RPBE gives P diffusion along the Ir(111)/Si-terminated 3C-SiC(111) coincidence interface (commensurate 4:3 interface supercell, rotated 30°, SiC strained 1.9%/1.9%) (remark: the same calculation in r2SCAN missed its lab check; an idealized interface) a migration barrier of the pair of substitutional P and a vacancy on Ir sites (along [-101]) of 1.90 eV, a migration barrier of the pair of substitutional P and a vacancy on Ir sites (along [1-21]) of 1.90 eV, a migration barrier of the P interstitial or interstitialcy (along [-101]) of 1.34 eV and a migration barrier of the P interstitial or interstitialcy (along [1-21]) of 1.34 eV.